DFT results

reaction Ir(acac)* → Ir(CH3C(O)CHC(CH2)O)* + H* on Si-terminated IrSi(011) (axes b < a < c), acac: acetylacetonate
functional: rev-vdW-DF2
remark: this method missed its lab check
forward barrier E_a,fwd, referenced to the adsorbed reactant: 0.68 eV

the reaction SiHCH3* → CH3* + SiH* on Si-terminated tetragonal WSi2(112)
functional: r2SCAN+rVV10//rev-vdW-DF2
remark: the same calculation in rev-vdW-DF2 missed its lab check; the surface itself rearranges
forward barrier E_a,fwd, referenced to the adsorbed reactant: 1.02 eV

the reaction CH3CHNHCH3* → CH3CNHCH3* + H* on Ru(0001)
functional: optB88-vdW//rev-vdW-DF2
remark: the same calculation in rev-vdW-DF2 missed its lab check
forward barrier E_a,fwd, referenced to the adsorbed reactant: 0.35 eV

reaction Ir(EtCp)(cod)* → Ir(cyclo[C(CHCH3)CHCHCHCH])(cod)* + H* on Ir(111) precovered with 7.4 O per nm², 1.61 nm² cell, cod: 1,5-cyclooctadiene
functional: rev-vdW-DF2
remark: this method missed its lab check on clean surfaces' barriers; includes a transfer of charge that depends on the cell, and is probably overstated
forward barrier E_a,fwd, referenced to the adsorbed reactant: 1.29 eV

the reaction Mo(NH3)F5* → Mo(NH3)F4* + F* on Mo/N-terminated β-Mo2N(001)
functional: rev-vdW-DF2
remark: this method missed its lab check
forward barrier E_a,fwd, referenced to the adsorbed reactant: 0.23 eV

breakdown of CCN already adsorbed on Ni/Si-terminated NiSi(111) into CN* and adsorbed C
functional: rev-vdW-DF2
remark: this method missed its lab check
forward barrier E_a,fwd, referenced to the adsorbed reactant: 2.10 eV

Mo(CO)6* → Mo(CO)5* + CO* on Mo(110) precovered with 4.6 H atoms/nm², A = 1.75 nm²
functional: rev-vdW-DF2
remark: this method missed its lab check on clean surfaces' barriers
forward barrier E_a,fwd, referenced to the adsorbed reactant: 0.08 eV
transition-state level on the energy profile, with the gas-phase reactant as zero: -4.61 eV
transition-state energy relative to that on the clean surface, both referenced to the gas phase: -0.01 eV

splitting of chemisorbed SiClF3 into adsorbed SiClF2 and a fluorine adatom on Si-terminated MoSi2(112) with the tetragonal structure
functional: RPBE//rev-vdW-DF2
remark: only an estimate, as no saddle converged; the reactant is unbound in this method, so this means little
forward barrier E_a,fwd, referenced to the adsorbed reactant: 1.02 eV

the reaction CH3NH* → CH2NH* + H* on Si-terminated TaSi2(10-12)
functional: RPBE//rev-vdW-DF2
forward barrier E_a,fwd, referenced to the adsorbed reactant: 1.70 eV

bond-breaking step that turns adsorbed CH2CHCH2 into adsorbed CH2CHCH plus hydrogen adatom on Al/Ir-terminated IrAl(110)
functional: r2SCAN+rVV10//rev-vdW-DF2
remark: the same calculation in rev-vdW-DF2 missed its lab check
forward barrier E_a,fwd, referenced to the adsorbed reactant: 0.88 eV

Al(C2H5)3Cl(ads) → Al(C2H5)3(ads) + Cl(ads) on Al-terminated Al3Ti(110)
functional: r2SCAN+rVV10//rev-vdW-DF2
remark: the same calculation in rev-vdW-DF2 missed its lab check; only an estimate, as no saddle converged; a reactant or product has no intact minimum; further bonds break past the saddle
forward barrier E_a,fwd, referenced to the adsorbed reactant: 0.48 eV

step SiI3N(C(CH3)(NCH(CH3)2))(CH(CH3)2)(ad) → SiI2N(C(CH3)(NCH(CH3)2))(CH(CH3)2)(ad) + I(ad) at the Ni-terminated (100) face of δ-phase Ni2Si (axis convention b < a < c)
functional: r2SCAN+rVV10//rev-vdW-DF2
remark: the same calculation in rev-vdW-DF2 missed its lab check; a lower, chelated state may have been missed; further bonds break past the saddle
forward barrier E_a,fwd, referenced to the adsorbed reactant: 0.15 eV

CHCHCHCHCH* → CHCHCH* + C2H2* step on Si-terminated RhSi(011), MnP prototype, with b < a < c
functional: r2SCAN+rVV10//rev-vdW-DF2
remark: the same calculation in rev-vdW-DF2 missed its lab check
forward barrier E_a,fwd, referenced to the adsorbed reactant: 1.38 eV

the reaction SiCl2I* → SiCl2* + I* on Si-terminated ZrSi2(021) (axes c < a < b)
functional: optB88-vdW//rev-vdW-DF2
remark: the same calculation in rev-vdW-DF2 missed its lab check
forward barrier E_a,fwd, referenced to the adsorbed reactant: 0.10 eV

the reaction Ta(C2H4)I4* → TaI4* + C2H4* on Al-terminated Al3Ta(110)
functional: rev-vdW-DF2
remark: this method missed its lab check
forward barrier E_a,fwd, referenced to the adsorbed reactant: 0.38 eV

the reaction Ru(cyclo[CCHCHCHCH])(Cp)* → Ru(Cp)* + cyclo[CCHCHCHCH]* on Ru/Si-terminated CsCl-type RuSi(110)
functional: r2SCAN+rVV10//rev-vdW-DF2
remark: the same calculation in rev-vdW-DF2 missed its lab check; the saddle has no imaginary mode on a rigid slab; the barrier may be too low, as DFT didn't follow the whole path
forward barrier E_a,fwd, referenced to the adsorbed reactant: 1.12 eV